Computed values

formula	space group	system	theory	remark	result
thallium lutetium telluride TlLuTe₂	R3̄m, #166	substitutional lead impurity at the thallium site (Pb_Tl), under the most favorable growth conditions for the defect	r²SCAN+rVV10 with HSE06 band edges	further charges may be stable	formation energy (charge +1, Fermi level at VBM) 0.42 eV
4H-SiC	P63mc	V on C's site, site 2a at 0 0 0.19	r²SCAN with HSE06 band edges	-	number of unpaired electrons in the +2 charge state 1; number of unpaired electrons in the +1 charge state 2; number of unpaired electrons in the 0 charge state 3